First-principles data

## AlB2-type VB2 (P6/mmm), Al substituting for V, 1 in 8
MACE-MPA-0 (machine-learned potential) results
energy of substitution: 2.63 eV

## CdZn₅SSe₅ (P3m1), Ga_{Zn} center (site 1 of 5), 1/15 substitution
SevenNet-0+D3(BJ) (machine-learned potential) results
energy of substitution: 0.33 eV

## Ga₆PAs₅ (Pm), Sn_{Ga} center (site 3 of 6), 1/12 substitution
HSE06 results
remark: doubtful: it includes the strain energy of another functional's geometry
energy of substitution: 1.88 eV

## Ga3AlAsSb3 (Pmm2), Mg substituting for Ga (next to 4 Sb), 1 in 12
r2SCAN results
remark: doubtful
energy of substitution: 0.40 eV